r2SCAN+rVV10 gives bilayer PdTeI₂ (remark: this method failed a lab check: normal stiffness) an interlayer normal stiffness of 36.2 GPa/nm.
r2SCAN+rVV10 gives orthorhombic GeSe(001) on tetragonal CuGaSe₂(110) an ideal work of separation (W_sep) of 0.420 J/m2, a shortest distance across the interface of 2.42 Å and an interfacial dipole energy of -0.617 eV.
HSE06 + SOC predicts that the AlN–AlₓGa₁₋ₓN (x = 0.0625) heterointerface, coherently strained to (0001)-oriented AlN has a conduction band offset ΔE_c (positive if lower in the first layer) of -1.35 eV, a theoretical energy gap of the first layer of 5.64 eV and a theoretical energy gap of the second layer of 3.45 eV.
r2SCAN+rVV10 with HSE06 band edges predicts that a tetragonal CuGaS₂(110)/tetragonal HgCdTe₂(112) [zincblende (110)] stack has a valence band offset ΔE_v (positive if lower in the substrate) of -0.401 eV and a conduction band offset ΔE_c (positive if lower in the substrate) of 1.35 eV.
r2SCAN+rVV10 with HSE06 band edges gives an orthorhombic GeS(100)/monoclinic Al₂O₃(100) stack a valence band offset ΔE_v (positive if lower in the substrate) of 2.64 eV and a conduction band offset ΔE_c (positive if lower in the substrate) of -2.31 eV.
r2SCAN+rVV10 gives tetragonal MoO₂(100) on hexagonal AlN(112̄0) a shortest distance across the interface of 1.75 Å and an interfacial dipole energy of 1.70 eV.
r2SCAN+rVV10 predicts that α-Ga(001) on cubic TiN(100) has an ideal work of separation (W_sep) of 1.08 J/m2, a shortest distance across the interface of 2.15 Å and a contact potential difference of 1.41 eV.
HSE06 + SOC gives the Si₁₋ₓGeₓ (x = 0.53125)–Si₁₋ₓGeₓ (x = 0.9375) heterointerface, coherently strained to (001)-oriented Si₀.₂₈₁₂₅Ge₀.₇₁₈₇₅ a conduction band offset ΔE_c (positive if lower in the first layer) of 0.264 eV, a valence band offset ΔE_v (positive if lower in the second layer) of -0.345 eV, a theoretical energy gap of the first layer of 0.858 eV and a theoretical energy gap of the second layer of 0.777 eV.
HSE06 + SOC predicts that the InₓGa₁₋ₓAs (x = 0.75)–InₓAl₁₋ₓAs (x = 0.25) heterointerface, coherently strained to (001)-oriented InP has a conduction band offset ΔE_c (positive if lower in the first layer) of 0.929 eV, a valence band offset ΔE_v (positive if lower in the second layer) of 0.376 eV, a theoretical energy gap of the first layer of 0.448 eV and a theoretical energy gap of the second layer of 1.75 eV.
r2SCAN+rVV10 with HSE06 band edges predicts that Cmc21 HfGeTe4(010) on Pnma Sb2S3(100) has a valence band offset ΔE_v (positive if lower in the substrate) of 1.01 eV and a conduction band offset ΔE_c (positive if lower in the substrate) of -0.120 eV.
r2SCAN+rVV10 gives Fm-3m Pt(111) on Cmc21 Si2N2O(100) a shortest distance across the interface of 2.05 Å.
HSE06 with spin-orbit coupling where it matters, at 300 K predicts that InGeSe (R-3m) has a conduction-band DOS effective mass from HSE06 of 0.08 m0.